{"compound": "Ca5N6Si2", "space_group": "C2/m, No. 12", "method": "G₀W₀@r2SCAN", "calculated min. direct gap (G0W0, incl. SOC) [eV]": 4.41, "calculated ΔEg (direct minus fundamental, SOC-corrected G0W0) [eV]": 0.14}